DFT results

| Formula | Symmetry | System | Theory | Result |
|---|---|---|---|---|
| Ba2ScPd4Sn3 | P-4m2 | neutral Sc-on-Pd antisite (site 3 of 3), 30-atom cell | PBEsol | D(E) averaged from about 0.4 eV below to about 0.4 eV above EF 0.660 states/eV per atom |
| Sr2Ag5Zn5 | Pmmm | Zr substituting for Sr (ZrSr) (next to 10 Ag and 8 Zn), site fraction 1/4 | HSE06 | D(E) averaged from about 0.4 eV below to about 0.4 eV above EF 0.415 states/eV per atom |
| ordered Hf0.5Zr0.5S1.5Te0.5 | P-3m1 | - | r2SCAN+D3(BJ) | D(E) averaged from about 0.4 eV below to about 0.4 eV above EF 0.253 states/eV per atom |
| ZrCoSi | P2_1/m | - | HSE06 | D(E) averaged from about 0.4 eV below to about 0.4 eV above EF 0.467 states/eV per atom |
| VCo | Pm-3m | - | LDA | D(E) averaged from about 0.4 eV below to about 0.4 eV above EF 1.554 states/eV per atom; DOS spin polarization near EF 18.64 %; maximum local spin moment 1.027 Bohr magnetons; MCA energy (positive for easy-axis anisotropy) 0.000 meV per atom; magnetocrystalline anisotropy energy density (positive for an easy axis) 0.000 MJ/m³; μ_orb of the most magnetic element 0.030 Bohr magnetons |
| dizirconium silicide | I4/mcm | Cr substituting for Zr (CrZr), dopant: Cr, 25% | PBEsol | D(E) averaged from about 0.4 eV below to about 0.4 eV above EF 0.753 states/eV per atom; DOS spin polarization near EF 21.55 %; total magnetization of the cell 1.23 Bohr magnetons; maximum local spin moment 1.678 Bohr magnetons |
| PtAu2 | I4/mmm | - | PBEsol | D(E) averaged from about 0.4 eV below to about 0.4 eV above EF 0.484 states/eV per atom |
| CaZn2 | P6_3/mmc | neutral Zn vacancy (VZn) (6-fold site), calculated in a cell of 36 atoms | vdW-DF2 | D(E) averaged from about 0.4 eV below to about 0.4 eV above EF 0.516 states/eV per atom |